First-principles data

We ran RPBE//rev-vdW-DF2 on SiH₃SiH₂SiH₂* → SiH₃SiH₂* + SiH₂* over the Si-terminated (011) facet of PtSi (b < a < c) and found that its forward barrier Ea,fwd, referenced to the adsorbed reactant is 0.87 eV.
We ran DFT (PBEsol) on wurtzite Al0.83Sc0.17N with compensating vacancies on 2.08% of the cation sites and compensating vacancies on 2.08% of the N sites (stress-free, one quasi-random Al39Sc8N47 cell, single domain) and found that its d33 is 14.9 pm/V, its d31 is -5.2 pm/V, its d15 is -3.1 pm/V and its piezoelectric strain coefficient d33,f of a laterally clamped film, along c is 9.72 pm/V.
We ran r2SCAN meta-GGA on an O atom (bonded to 2 Ga and 1 Zn at 1.83 to 1.94 Å) in amorphous In-Ga-Zn oxide (In:Ga:Zn = 1:3:2) (defect-free, quenched sample 7) (remark: such values missed their lab check; a learned potential made the glass) and found that its ¹⁷O quadrupole coupling constant (C_Q) is 5.68 MHz and its asymmetry ηQ of the quadrupole coupling tensor is 0.34.
We ran dielectric-dependent range-separated hybrid r2SCAN on substitutional defect (CH₂)_S in an unsupported 2H-MoS₂ monolayer (remark: a charge is only barely stable) and found that its most stable charge state for EF at midgap is 0.00 e, its maximum stable charge state is 0.00 e and its minimum stable defect charge q_min is -1 e.
When an In atom (bonded to 5 O; to 4 O without the defect; 3.31 Å from the defect) at an O vacancy (charge +2; the missing O was bonded to 3 In and 1 Ga; nearest metals Ga at 2.0 Å, In at 2.3 Å, In at 2.5 Å, In at 2.7 Å and In at 3.3 Å) in a-InGaO (In:Ga = 1:1) is calculated with HSE06 on r2SCAN geometries (remark: such values missed their lab check, which had only other elements; a learned potential made the glass), the ¹¹⁵In NMR quadrupolar coupling parameter C_Q is 273 MHz.
When the zinc-blende phase of AlN in which calcium substitution for 18.8% of the cations is compensated by vacancies on 6.25% of the nitrogen sublattice (zero pressure, one Al₃₉Ca₉N₄₅ SQS) is calculated with r2SCAN+rVV10, the mean Bader net atomic charge on aluminum is 2.47 e, the mean Bader net atomic charge on calcium is 1.42 e and the mean Bader net atomic charge on nitrogen is -2.42 e.
We ran r2SCAN meta-GGA on the vacancy-mediated Al self-diffusion jump in Al₃Ni intermetallic (Pnma, No. 62) (jump from Al Wyckoff position 8d to an equivalent position, length 2.72 Å, displacement [-0.34, 0.11, 0.27] in units of the cell vectors) (remark: not checked against measurements) and found that its migration barrier is 0.69 eV.
When an isolated [111] nanowire with a diameter of 1.27 nm, made of NiAl intermetallic (Pm3̄m, No. 221) (54-atom Al₂₇Ni₂₇ repeat unit) is calculated with PBEsol on rescaled r2SCAN geometries (remark: this method missed its lab check on elements' work functions), the electron work function is 4.73 eV.
We ran PBE0-D3(BJ)//ωB97X-D3(BJ) on the gas-phase dissociative electron attachment e⁻ + AsH2(OEt) → AsH2⁻ + OEt (remark: not checked against measurements; a structure keeps a stray imaginary mode) and found that its thermodynamic energy threshold E_thr at 0 K is 1.49 eV.
We ran HSE06 ΔSCF on a C atom (bonded to 3 Si at 1.78 to 1.79 Å; 0.0 Å from the defect's centre; 0.7 Å into the 4H-SiC from the interface) at a C dangling bond (backed by three Si) (charge -1; 0.7 Å into the 4H-SiC from the interface) in a stack of nitrided SiO2 on 4H-SiC(11-20) (remark: atoms' shifts narrowly missed their lab check; one small model of the interface) and found that its C 1s core-level shift relative to the mean binding energy inside defect-free 4H-SiC is -2.07 eV.
We ran DFT (PBEsol) on wurtzite AlN alloyed with Ca and Ti at 8.33% and 8.33% of the cation sites, respectively ((0001)-oriented film at -1% biaxial strain, single Al₄₀Ca₄Ti₄N₄₈ special quasirandom structure) (remark: the same calculation in HSE06 missed its lab check) and found that its computed band-gap energy (counting any defect levels) is 1.73 eV.
When a surface In atom (bonded to 5 O; 4.2 Å below the adsorbate-free surface's top heavy atom) beside reacted SiCl4 (split into Cl3Si (on O) and Cl (on Ga)) on amorphous InGaZnO4 with 6.9 OH per nm² (coverage 0.86 per nm²) is calculated with PBEsol ΔSCF on r2SCAN+rVV10 geometries (remark: its lab check passed, but had no case like this; one small patch, and a learned potential made the glass; the surface is metastable, as it has a lower form; its calibration, in a metal, may not carry over; other products may be lower), the In 3d5/2 BE (vs. E_vac of the adsorbate-free surface, one-point calibration to experiment) is 449.00 eV.
We ran r2SCAN+rVV10 on a hexagonal wurtzite Al₀.₆₇Sc₀.₃₃N(0001) slab between the N-terminated (111) surfaces of two ZrN electrodes shorted together (thickness: 8 cation planes, alloy ordering: zigzag chains of the minority cation, electrodes: B1 ZrN strained to the film, model: abrupt, single-domain, interface: the one P points to) (remark: not checked against measurements; an electrode reconstructed) and found that its N_contacts/A for Al(film)–Zr(electrode) is 21.7 per nm², its d_min(Al_film–Zr_electrode) is 3.40 angstrom, its mean interfacial bond length between film Al and electrode Zr is 3.44 angstrom, its N_contacts/A for Sc(film)–Zr(electrode) is 10.9 per nm², its d_min(Sc_film–Zr_electrode) is 3.56 angstrom and its mean interfacial bond length between film Sc and electrode Zr is 3.59 angstrom.
We ran HSE06-D3(BJ)//r2SCAN+rVV10 on the etch step *HfBr + HBr(g) → *HfBr-Br + H (on 1 O) (HBr splitting its H-Br bond; once the site has reacted with 1 HBr) on bare monoclinic HfO2(-111) (1.31 nm² cell) (remark: not checked against measurements; other bonds change too; the product isn't quite the equation's) and found that its ΔE_rxn (separated reactants → product) is -1.11 eV.
When wurtzite GaN alloyed with Sr and Sn at 8.33% and 8.33% of the cation sites, respectively (zero pressure, one Ga₄₀Sr₄Sn₄N₄₈ SQS) is calculated with r2SCAN+rVV10, the cell volume divided by the number of cation sites is 24.46 Å^3, the ratio of lattice constants c/a is 1.619 and the internal parameter u averaged over the cell is 0.3789.
We ran ωB97M-V//r2SCAN+rVV10 on HfCl4 adsorbed on a full inhibitor layer of (dimethylamino)trimethylsilane (bound by SiMe3(NMe2) + H* → SiC3H9* + C2H7N; 3.4 per nm²), less one molecule per cell, on amorphous TiO2 with 4.1 OH per nm² (1.46 nm² cell) (remark: not checked against measurements; includes a rearrangement of the surface; one patch of a glass that a learned potential made) and found that its adsorption energy of the intact molecule, negative when bound is -1.97 eV.
We ran unimolecular rate theory on ωB97M(2)//PBE0-D3(BJ) on gaseous AlH2(EtCp) (10 Pa in 100 Pa N₂) (remark: the same calculation in ωB97M-V missed its lab check on main-group rates) and found that its log₁₀ k_uni,tot (s⁻¹), upper bound for one-step decomposition at T = 100 °C is -15.8, its log₁₀ k_uni,tot (s⁻¹), upper bound for one-step decomposition at T = 200 °C is -9.6, its log₁₀ k_uni,tot (s⁻¹), upper bound for one-step decomposition at T = 300 °C is -5.6, its log₁₀ k_uni,tot (s⁻¹), upper bound for one-step decomposition at T = 400 °C is -2.8 and its temperature where the upper bound to the summed rate of one-step unimolecular decomposition pathways equals 0.01 s⁻¹ is 435 °C.
When polar orthorhombic (Pca21) HfO2 with Si on 6.25% of the cation sites and uncompensated vacancies on 3.12% of the O sites (stress-free, one quasi-random Hf30Si2O62 cell, uniform polarization reversal with oxygen crossing the cation planes, through Pbcm) is calculated with DFT-LDA (remark: not checked against measurements), the energy barrier to polarisation reversal, ΔEb is 183.8 meV per formula unit, the relative energy of the reversed state (initial state = 0, dopants not redistributed) is 36.7 meV per formula unit and the c-axis spontaneous polarization, half the polarization change on switching is 76.7 μC cm⁻².
We ran ωB97M-V//ωB97X-D3(BJ) on the gas-phase dissociative ionization e⁻ + Ru(cod)(CO)3 → Ru(cod)(CO)2 + CO⁺ + 2 e⁻ (cod: 1,5-cyclooctadiene) (remark: not checked against measurements) and found that its thermodynamic energy threshold E_thr at 0 K is 15.60 eV.
We ran DFT (PBEsol) on the Ca adatom on Ca/Si-terminated CrB-type CaSi(001) (ideal cut) (remark: the same calculation in r2SCAN missed its lab check on pure metals' adatoms; this ideal face wouldn't be stable in equilibrium) and found that its migration energy Em for motion along [100] is 0.67 eV, its diffusion activation energy Q = E_f + Em along [100], stoichiometric crystal at 300 °C is 1.14 eV, its migration barrier across [100] is 0.92 eV and its Q⊥ (E_f + Em) for diffusion perpendicular to [100], stoichiometric crystal at 300 °C is 1.39 eV.
We ran HSE06 ΔSCF on r2SCAN+rVV10 geometries on a C atom (bonded to 3 H and C; one of 2 alike) of gaseous hexane (free molecule) and found that its C 1s photoelectron peak position on a vacuum-referenced binding-energy scale calibrated with one experimental line is 290.44 eV and its C 1s chemical shift referenced to the carbon atom bonded to 4 H in the free CH₄ molecule is -0.40 eV.
When S_O in beta-Ga₂O₃ (orientation-averaged, 1×10²⁰ cm⁻³ neutral defects on three-coordinate oxygen sites bonded to two octahedral gallium atoms) is calculated with HSE06 (partly with r2SCAN force constants) + T-matrix and Boltzmann transport (remark: the same calculation in r2SCAN missed its lab check), the phonon thermal conductivity at 300 K with mean free paths limited to 20 nm by boundary scattering is 5.24 W/m-K, the phonon thermal conductivity at 300 K with mean free paths limited to 100 nm by boundary scattering is 8.32 W/m-K and the phonon thermal conductivity at 300 K with mean free paths limited to 1000 nm by boundary scattering is 12.5 W/m-K.
When In single atom on suspended monolayer h-BN with a single V_B defect (adsorbed state, relaxed) is calculated with r2SCAN+rVV10 (remark: this method missed its lab check), the atom–sheet distance, measured from the sheet's mid-plane is 1.23 angstrom.
When the reaction Ir(acac)(CO)* → Ir(acac)* + CO* on Al/Ir-terminated IrAl(110) (acac: acetylacetonate) is calculated with optB88-vdW//rev-vdW-DF2 (remark: the same calculation in rev-vdW-DF2 missed its lab check; the barrier may be far too high, as the path may not begin at the reactant's lowest pose), the forward barrier Ea,fwd, referenced to the adsorbed reactant is 0.63 eV.
When the reaction [WO₂F₄]²⁻ + HF ⇌ [WOF₅(OH)]²⁻ in aqueous solution is calculated with ωB97M-V/SMD//B3LYP-D4 with 12 explicit outer waters plus a DLPNO-CCSD(T) correction found without them (remark: not checked against measurements, and ωB97M-V/SMD's mean absolute error on binding constants is 1.8 log units), the log_10 K (25 °C) is -12.0.
We ran r2SCAN+rVV10 on SiMe3(OMe) adsorbed on amorphous SiO2 with 4.1 F per nm² (coverage 0.69 per nm², intact) (remark: one small patch, and a learned potential made the glass; the surface is metastable, as it has a lower form) and found that its shortest nonbonded O···Si distance between adsorbate O and surface Si is 2.95 angstrom, its largest adsorption-induced change in Si-O bond length is 0.021 angstrom and its largest adsorption-induced change in C-O bond length is 0.012 angstrom.
When a free pair of neutral calcium and mercury atoms (zero of energy at infinitely separated atoms, lowest electronic state obtained) is calculated with scalar-relativistic ωB97M-V (remark: not checked against measurements), the interaction energy at a separation of 2.2 Å is 3.147 eV, the interaction energy at a separation of 2.4 Å is 1.693 eV, the interaction energy at a separation of 2.6 Å is 0.875 eV, the interaction energy at a separation of 2.8 Å is 0.420 eV, the interaction energy at a separation of 3 Å is 0.171 eV and the interaction energy at a separation of 3.25 Å is 0.016 eV.
When the aqueous cleavage of the Ge-F bond of [GeF5-F]²⁻ by water (3 further explicit waters, in pure water, dissociative path) is calculated with ωB97M-V/C-PCM//B3LYP-D4 (remark: this method missed its lab check; in ωB97M-V/SMD it lies below a neighboring minimum, so is no barrier from that side; continuum solvation is poor at so high a charge), the Gibbs energy at 25 °C of the second transition state, where the germanium–oxygen bond forms, referenced to infinitely separated reactants is 92.8 kJ/mol.
We ran spin-polarized r2SCAN+rVV10 on geometries relaxed without spin on a shorted capacitor of tetragonal (P4mm) PbTiO3 (001) between RuO2-ended SrRuO3(001) electrodes (17 cation planes thick, ending in PbO, cubic perovskite SrRuO3 strained to fit the film, abrupt single-domain model, with Ba in place of all the outermost cations at its top interface, polarized toward the top interface) (remark: the same calculation in HSE06 missed its lab check; carriers spilled into the film in r2SCAN+rVV10, so barriers and fields reflect a pinned band edge, not the interface) and found that its electron injection barrier at the electrode from which the polarization points away is 1.10 eV, its n-type SBH (polarization into the interface) is -0.22 eV, its hole injection barrier at the electrode from which the polarization points away is 0.84 eV and its hole Schottky barrier height with polarization pointing toward the interface is 2.15 eV.
We ran r2SCAN+rVV10 on the band of the antisymmetric Hf-Cl stretch of Cl bonded to Hf (2 modes per cell) at the reacting site after the step Si-H* + HfCl4 → Si-HfCl3* + HCl on Si(111) with 100% of its topmost atoms present as Si–H (one H each) (in-plane cell area of 1.2 nm²) (remark: not checked against measurements; this method's intensities are noisy on Si and Ge, and weak ones by twofold or more; the product may have lower forms) and found that its absolute IR intensity A per cell (E-field perpendicular to the surface) is 0.0 km/mol.
When the step in which adsorbed CoCl₂ and adsorbed SiI₃ react to give adsorbed CoCl and adsorbed SiClI₃ on Co/Si-terminated CoSi(100) is calculated with optB88-vdW//rev-vdW-DF2 (remark: this method puts whole depositions too far uphill; an adsorbate has partly split), the reaction energy relative to isolated adsorbed species, without coadsorbate interactions is 0.60 eV.
We ran r2SCAN meta-GGA on the fcc Rh(111) / about 10 Å of melt-quenched TaN / fcc Rh(111) junction (the lowest in energy of 3 small samples, listed from the bottom up, close-packed rows parallel, the two leads twinned) (remark: a learned potential made the glass; the film is partly ordered) and found that its q_Bader(N), interlayer average is -1.66 e and its q_Bader(Ta), interlayer average is 1.93 e.